Computed values

ordered Sr1.25Ca0.75Si (#6) was studied in r²SCAN, where its highest polar longitudinal frequency equals 271 cm-1.

CuZnP2O7 (P-1) (at 600 K) was studied in r²SCAN, where its median speed (heat carriers along the best direction) equals 2.3 km/s and its median lifetime (heat carriers along the best direction) equals 3.1 ps.

Within r²SCAN, ordered Ge0.5Si0.5 (#164) (600 K) is found to have a median free path (heat carriers) of 100 nm, a median speed (heat carriers) of 3.4 km/s and a median lifetime (heat carriers) of 31 ps.

NaUO3 (Pnma) was studied in r2SCAN+U, where its energy of formation equals -3.1 eV per atom. Experiment gives it a formation enthalpy of -360 kcal/mol (298 K).

GaAl3N4 (Pm) (at 300 K) was studied in r²SCAN, where its frequency below which heat is carried (50%) equals 108 cm-1 and its frequency below which heat is carried (90%) equals 311 cm-1.

Ba1 O6 Sr1 Ti2 (#107) was studied in r²SCAN, where its powder d equals 11.2 pm/V, its largest d with pump and harmonic polarised alike equals 13.8 pm/V and its Miller ratio equals 0.123 pm/V.

Within HSE06 + spin-orbit coupling, Cu1 Nb1 O3 (#14) is found to have a undoped conductivity over relaxation time (best conducting, 900 K) of 0.00027 ×10¹⁸ per Ω m s, a undoped conductivity over relaxation time (second, 900 K) of 0.00026 ×10¹⁸ per Ω m s and a undoped conductivity over relaxation time (third, 900 K) of 0.00012 ×10¹⁸ per Ω m s.

Within r2SCAN+rVV10, Cu1 O4 S1 (#11) is found to have a rms displacement at 298 K (Cu, a) of 0.130 Å, a rms displacement at 298 K (Cu, b) of 0.121 Å, a rms displacement at 298 K (Cu, c) of 0.132 Å, a rms displacement at 298 K (S, a) of 0.104 Å, a rms displacement at 298 K (S, b) of 0.117 Å and a rms displacement at 298 K (S, c) of 0.111 Å.

Ge1 Se2 Zn1 (#156) was studied in r2SCAN+rVV10 and r2SCAN, where its mean longitudinal polar phonon equals 22 meV.

Within HSE06 + spin-orbit coupling, electrons in Sr2CaBi2 (P-3m1) is found to have a highest power factor over relaxation time (with a coefficient of at least 100 microvolt per K, 300 K) of 1.1 ×10¹⁰ W/(m K² s) and a highest power factor over relaxation time (with a coefficient of at least 100 microvolt per K, 600 K) of 4.2 ×10¹⁰ W/(m K² s).

Within r2SCAN + spin-orbit coupling, holes in the valence band of Cu2 Ge1 Hg1 S1 Se3 (#8) (remark: The undoped crystal's own electrons and holes change the coefficient by 10 μV/K or more up to 10¹⁹ per cm³ at 300 K, up to 10²⁰ at 600 K and up to 10²⁰ at 900 K, and the second set's often at heavier doping and lower temperature too. Those values, of which some even have their sign reversed, hang on the gap, and on giving electrons and holes the same relaxation time. r2SCAN usually makes a gap too narrow. HSE06 gives these bands a gap of 0.58 eV) is found to have a Seebeck coefficient at 300 K (doping 1e+18 per cm³) of -39 μV/K, a Seebeck coefficient at 300 K (doping 1e+19 per cm³) of 216 μV/K, a Seebeck coefficient at 300 K (doping 1e+20 per cm³) of 164 μV/K and a Seebeck coefficient at 300 K (doping 1e+21 per cm³) of 63 μV/K.

Within r²SCAN, Al6 F21 Na1 Rb2 (#5) is found to have a theoretical band gap of 8.2 eV.

Ag1 Al1 Te2 (#31) (300 K) was studied in r2SCAN+rVV10, where its cubic forces at classical thermal displacements percent of harmonic equals 22, its four phonon percent of heat carrying phonons scattering equals 32 and its tunnelling percent of conductivity equals 7.

Within r2SCAN+rVV10, ordered CdTe0.5Se0.5 (#115) (remark: without LO-TO splitting) is found to have a top optical phonon of 170 cm⁻¹.

Within r²SCAN, SrPd2P2 (I4/mmm) is found to have a mean linear thermal expansion at 300 K of 18.6 ppm/K, a fully quasi harmonic thermal expansion at 300 K of 22.0 ppm/K, an electrons part of thermal expansion of 0.1 ppm/K, a mean Gruneisen parameter at 300 K of 2.73, a thermal pressure at 300 K of 6.1 MPa/K and a zero point swelling of 0.60 % of volume.

Within r²SCAN, Ca2 F1 N2 (#15) (300 K) is found to have a frequency below which heat is carried in 100 nm grains (50%) of 102 cm-1 and a frequency below which heat is carried in 100 nm grains (90%) of 223 cm-1.

Within HSE06 + spin-orbit coupling, electron carriers in La5 N6 Y1 (#12) is found to have a Seebeck coefficient at 900 K (doping 1e+18 per cm³) of -332 μV/K, a Seebeck coefficient at 900 K (doping 1e+19 per cm³) of -387 μV/K, a Seebeck coefficient at 900 K (doping 1e+20 per cm³) of -210 μV/K and a Seebeck coefficient at 900 K (doping 1e+21 per cm³) of -67 μV/K.

ordered Mg0.5Cd0.5O (#8) was studied in r²SCAN (remark: signs depend on the cell's orientation), where its ions' part of the Pockels coefficient (r42) equals 0.21 pm/V, its ions' part of the Pockels coefficient (r23) equals 0.20 pm/V, its ions' part of the Pockels coefficient (r11) equals -0.29 pm/V, its ions' part of the Pockels coefficient (r31) equals 0.73 pm/V, its ions' part of the Pockels coefficient (r53) equals 0.59 pm/V and its ions' part of the Pockels coefficient (r21) equals 0.11 pm/V.

S4 Sn1 Sr2 (#40) was studied in r²SCAN, where its refractive indices for light polarised (along a) equals 2.189, its refractive indices for light polarised (along b) equals 2.159 and its refractive indices for light polarised (along c) equals 2.236.

Ba1 Ge6 N8 (#44) was studied in r²SCAN, where its largest longitudinal e equals 0.74 C/m², its largest longitudinal d equals 3.0 pC/N, its largest shear d equals 5.3 pC/N, its size of hydrostatic d equals 3.4 pC/N, its largest longitudinal g equals 23.9 mV m/N and its largest thickness coupling k2 equals 1.6 %.

Within r²SCAN, Co1 I2 O6 (#4) (600 K) is found to have a frequency below which heat is carried (50%) of 41 cm-1 and a frequency below which heat is carried (90%) of 108 cm-1.

ferroelectric RbH2PO4 (Fdd2) was studied in r²SCAN, where its strongest infrared line equals 2467 cm-1, its strongest infrared line's intensity equals 3814 km/mol, its total infrared intensity equals 11533 km/mol and its highest polar longitudinal frequency equals 2632 cm-1.

Within r²SCAN, Bi1 Lu1 O3 (#62) is found to have a mean longitudinal polar phonon of 57 meV.

Ir1 O6 Sb1 Zn1 (#102) (600 K) was studied in r²SCAN, where its frequency below which heat is carried in 100 nm grains (50%) equals 91 cm-1 and its frequency below which heat is carried in 100 nm grains (90%) equals 207 cm-1.